Calculated properties

Calculations on Ga2ScAlP4 [I212121, orthorhombic] with PET-MAD-S 1.6 (machine-learned potential) yield an energy of mixing from GaAlP2 and GaScP2 in the P-4m2 structure of 28.22 meV/atom.
With GGA-PBEsol, we obtain for the (11-20) surface of LiYS2 [R-3m, rhombohedral] (5.8 Å film) a surface energy of 1.10 J/m².
Calculations on the (11-20) surface of AlGaAs2 [P3m1] (16.0 Å film) with PBE+D3(BJ) yield a calculated band gap of 1.19 eV.
With GGA-PBEsol, we obtain for the (110) surface of orthorhombic tridymite (SiO2) [C2221] (8.7 Å film) an electron affinity of 3.10 eV. Experiment gives SiO2 (amorphous) an electron affinity of 0.9 eV (300 K, approximate).
Calculations on Ge_{Al} (site 7 of 8) in Al8Se5S3 [Pm, monoclinic] (1 in 16) with LDA (remark: doubtful: it includes the strain energy of another functional's geometry) yield a substitution energy of 1.69 eV.
With r²SCAN, we obtain for Vac_{N}^{0} in ZrTiN2 [R-3m, rhombohedral] (28-atom cell) a density of states within about 0.4 eV of the Fermi level of 0.402 states/eV per atom.
With GGA-PBE, we obtain for the (11-20) surface of Ge3Si [R3m] (10.0 Å film, hydrogen-capped) a calculated smallest direct gap of 1.041 eV.
Calculations on the (001) surface of karrooite (MgTi2O5) [Cmcm, orthorhombic] (15.0 Å film) with GGA-PBEsol yield an ionization energy of 6.12 eV.
Calculations on InGa3Se3S [P3m1, trigonal] with SevenNet-0+D3(BJ) (machine-learned potential) yield a formation energy of -0.57 eV per atom.
Calculations on the (010) surface of TiNbSi2 [Immm, orthorhombic] (6.8 Å film) with GGA-PBE yield a density of states within about 0.2 eV of the Fermi level of 0.778 states/eV per atom.
Calculations on MgZn2Cd3O6 [Cm] with BLYP (remark: doubtful: it includes the strain energy of another functional's geometry) yield an energy of mixing from MgZn5O6 and MgCd5O6 in the P31m structure of 5.707 meV/atom.
With r2SCAN+rVV10, we obtain for a two-dimensional structure of SnO [Pmn21, orthorhombic] (1 layer) an ionization energy of 5.71 eV. Experiment gives SnO (P4/nmm) an ionisation energy of 4.65 eV (film, p-type, measured in air, photoelectron spectroscopy in air).
With GGA-PBE, we obtain for InGa3Sb4 [Pmm2, orthorhombic] (remark: doubtful) a shear modulus (Hill average) of 23.49 GPa, a Young's modulus (Hill average) of 59.51 GPa, a Poisson's ratio (Hill average) of 0.267, a Vickers hardness (empirical estimate) of 3.548 GPa, a longitudinal speed of sound in a polycrystal of 3.721 km/s and a transverse speed of sound in a polycrystal of 2.099 km/s.
With r²SCAN, we obtain for the (11-20) surface of SrAlSi [P-6m2, hexagonal] (4.2 Å film) (remark: doubtful) a density of states within about 0.2 eV of the Fermi level of 1.094 states/eV per atom.
With rSCAN, we obtain for a (010) film of PbTe (about 8 Å thick) an electron affinity of 3.92 eV.
Calculations on Re_{W} in CoWP [Pnma, orthorhombic] (1 in 8) with r2SCAN+rVV10 yield a density of states within about 0.4 eV of the Fermi level of 0.566 states/eV per atom.
Calculations on GeBiSbTe4 [R3m] with rev-vdW-DF2 yield a hole mass (harmonic mean over directions) of 0.070 m_e.
With GGA-PBE, we obtain for Pb_{In} in InSi2TaO8 [I-4m2, tetragonal] (1 in 4) a substitution energy of 2.99 eV.
Calculations on AgPt [P4/mmm] with rSCAN yield a density of states within about 0.4 eV of the Fermi level of 0.601 states/eV per atom, a Drude plasma energy (mean over directions) of 6.954 eV, a Drude plasma energy (in the basal plane) of 7.782 eV, a Drude plasma energy (along c) of 4.895 eV, a resistivity times mean free path, ρλ (mean over directions) of 8.896 10⁻¹⁶ Ω m² and a resistivity times mean free path, ρλ (in the basal plane) of 7.102 10⁻¹⁶ Ω m².
Calculations on Vac_{Si}^{0} (site 1 of 2) in HfZrSi2O8 [I-4m2, tetragonal] (36-atom cell) with GGA-PBE yield a net spin moment of the cell of 4 μB and a largest spin moment on one atom of 0.782 μB.
With GGA-PBE, we obtain for TiRuV2O6 [R3, rhombohedral] a calculated band gap of 0.00 eV.
With r²SCAN, we obtain for Si substituting for Ge in IrPdGe [P4/nmm] (1 in 8) a density of states within about 0.4 eV of the Fermi level of 0.591 states/eV per atom.
With PBE+D3(BJ), we obtain for ZrHfS3Se [P3m1, trigonal] a lattice constant a of 3.646 Å and a lattice constant c of 11.80 Å.
Calculations on the (100) surface of TiFe3Co2 [Cmmm, orthorhombic] (8.0 Å film) with GGA-PBE (remark: doubtful) yield a calculated band gap of 0.00 eV.
Calculations on the (010) surface of In2GaAsSb2 [Imm2, orthorhombic] (6.7 Å film) with HSE yield an ionization energy of 4.96 eV.
With r²SCAN, we obtain for the (10-11) surface of OsPt4 [R-3m, rhombohedral] (9.5 Å film) a work function of 5.51 eV.
With mBJ, we obtain for InPN2O [Cm, monoclinic] an electron effective mass of 0.44 electron masses.
With HSE, we obtain for Tl2VCS [P-6m2] a largest spin moment on one atom of 1.187 μB.
With HSE, we obtain for a neutral In vacancy in InGa2P3 [P21] (24-atom cell) a calculated widest gap near the Fermi level of 1.123 eV and a calculated gap between filled and empty levels of 0.000 eV.
With GGA-PBE, we obtain for the (010) surface of PdSe2 [Pa-3] (12.5 Å film) a surface energy of 0.21 J/m².
With GGA-PBE, we obtain for P_{Ge} in SnPbGe2 [P-4m2, tetragonal] (6.25% P) a density of states within about 0.4 eV of the Fermi level of 0.150 states/eV per atom.
With GGA-PBE, we obtain for Be2Zn4TeS2Se3 [Cm, monoclinic] an electron effective mass of 0.17 electron masses.